Simulation summary

## bare bixbyite In2O3(111), C atom (bonded to H and 2 C) of intact adsorbed hexafluoroacetylacetone (enol), coverage 0.56 per nm²
HSE06 ΔSCF on r2SCAN+rVV10 geometries results
remark: its lab check passed, but had no case like this
C 1s binding energy (referenced to the vacuum level of the adsorbate-free surface, calibrated to one measured line): 289.45 eV

## uncovered (100) face of copper, C atom (bonded to 3 H and C; one of 2 alike) of intact adsorbed iPrOH, coverage 0.99 × 10¹⁴ cm⁻²
PBEsol ΔSCF on r2SCAN+rVV10 geometries results
remark: the hole is probably overscreened in this small cell
BE(C 1s) relative to the Fermi edge with single-line experimental calibration: 285.53 eV

## fluorinated monoclinic HfO2(-111), with 18.3 F per nm², C atom (bonded to H, 2 C and Mg; C-C 1.39 to 1.49 Å, C-Mg 2.28 Å) of intact adsorbed MgCp2, coverage 0.76 per nm²
PBEsol ΔSCF on r2SCAN+rVV10 geometries results
remark: its lab check passed, but had no case like this; the surface is metastable, as it has a lower form; partly dissociated, with a bond stretched by over 18%; a bond of the surface opens
C 1s binding energy (referenced to the vacuum level of the adsorbate-free surface, calibrated to one measured line): 291.03 eV

## clean β-Ga2O3(010) surface, C atom (bonded to 3 H and N; 2.3 Å above the adsorbate-free surface's top heavy atom) of intact adsorbed HfCp(NMe2)3, coverage 0.73 × 10¹⁴ cm⁻²
PBEsol ΔSCF on r2SCAN+rVV10 geometries results
remark: its lab check passed, but had no case like this; the surface is metastable, as it has a lower form; partly dissociated, with a bond stretched by over 18%; a bond of the surface opens
C 1s binding energy (referenced to the vacuum level of the adsorbate-free surface, calibrated to one measured line): 290.46 eV

## clean silicon (111) surface with its 2×2 adatom–rest-atom reconstruction, C atom (bonded to H and 2 C, and to Si of the surface) of intact adsorbed pyridine, coverage 0.65 × 10¹⁴ cm⁻²
PBEsol ΔSCF on r2SCAN+rVV10 geometries results
remark: the real surface's full reconstruction is left out
C 1s binding energy (referenced to the vacuum level of the adsorbate-free surface, calibrated to one measured line): 289.20 eV

## Ru(0001), with a full layer of H in fcc hollows, C atom (in a molecule with no bond to the surface; bonded to 3 H and Si; one of 3 alike) of intact adsorbed trimethyl(pyrrolidino)silane, coverage 0.99 per nm²
r2SCAN ΔSCF on r2SCAN+rVV10 geometries results
remark: its lab check passed, but had no case like this; the hole is probably overscreened in this small cell
BE(C 1s) relative to the Fermi edge with single-line experimental calibration: 283.75 eV

## uncovered (111) face of rhodium, C atom (in CH2; bonded to 2 H, and to 3 Rh of the surface) of the adsorbed product of the step Me* → CH2* + H* (earlier: Me is adsorbed alone), coverage 1.01 × 10¹⁴ cm⁻²
PBEsol ΔSCF on r2SCAN+rVV10 geometries results
remark: the product may have lower forms
BE(C 1s) relative to the Fermi edge with single-line experimental calibration: 283.84 eV

## bare Co(0001), C atom (bonded to O and W; one of 3 alike) of intact adsorbed W(CO)6, coverage 1.19 per nm²
r2SCAN ΔSCF on r2SCAN+rVV10 geometries results
remark: its lab check passed, but had no case like this; at best metastable, as a reacted form is lower
BE(C 1s) relative to the Fermi edge with single-line experimental calibration: 285.73 eV